[HSE06+SOC] pharmacolite (CaHAsO4·2H2O), free carriers (electrons): Seebeck coefficient (1e+18 cm⁻³ doping, 600 K) = -498 μV/K, Seebeck coefficient (1e+19 cm⁻³ doping, 600 K) = -302 μV/K, Seebeck coefficient (1e+20 cm⁻³ doping, 600 K) = -127 μV/K
[HSE06+SOC] silver zinc phosphate (AgZnPO4) (space group P21/c), free carriers (electrons): (S²σ/τ)_max at room temperature = 2.9 ×10¹⁰ W/(m K² s), (S²σ/τ)_max at T = 600 K = 8.1 ×10¹⁰ W/(m K² s), (S²σ/τ)_max at T = 900 K = 15 ×10¹⁰ W/(m K² s)
[DFT-r2SCAN] CaNb2O(P4O13)(P2O7) (space group C2/m): static dielectric constant = 8.2
[r2SCAN+rVV10] Bi2TeI (space group R-3m): shortest Bi–Bi distance = 3.03 Å, dNN(Bi–Te) = 3.04 Å, dNN(Bi–I) = 3.28 Å